According to r²SCAN, a neutral magnesium-on-gallium antisite (MgGa) (3-fold site) in Ga9La3Mg2 [#12] (28-atom supercell) has a DOS near E_F (about ±0.4 eV) of 0.361 states/eV per atom. According to HSE, niobium on the silicon site (NbSi) in A15 Mo3Si (1/8 substitution) has a DOS near E_F (about ±0.4 eV) of 0.424 states/eV per atom. At the DFT-LDA level, a neutral rhodium-on-scandium antisite (RhSc) in ZnNiRhSc [#216] (32-atom supercell) shows a DOS near E_F (about ±0.4 eV) of 0.540 states/eV per atom. At the HSE level, zirconium on the tantalum site (ZrTa) (site 3 of 3) in WTa3O6 [#146] (1/12 substitution) (remark: doubtful: the cells may differ in a second way, such as a distortion that only some of them made, so their differences needn't come from the stated change) shows a DOS near E_F (about ±0.4 eV) of 0.173 states/eV per atom. According to PBEsol+SOC, lutetium on the yttrium site (LuY) in Au3Pt2Y3 [#157] (1/9 substitution) has a DOS near E_F (about ±0.4 eV) of 0.557 states/eV per atom. According to DFT-LDA, platinum on the nickel site (PtNi) in NiRh5Ta2 [#55] (1/4 substitution) has a DOS near E_F (about ±0.4 eV) of 0.641 states/eV per atom. According to HSE, silver on the gold site (AgAu) in ZnAuYLa [#216] (1/8 substitution) has a DOS near E_F (about ±0.4 eV) of 0.658 states/eV per atom. At the GGA-PBEsol level, Au substituting for Fe (site 2 of 2) in MnFe6Ga [P-6m2] (1 in 18) (remark: doubtful) shows a DOS near E_F (about ±0.4 eV) of 1.008 states/eV per atom, a spin polarisation of the electronic states near the Fermi level of -3.75 %, a net magnetic moment of the simulation cell (spin only) of 19.84 Bohr magnetons and a maximum spin magnetic moment on a single atom of 2.737 Bohr magnetons.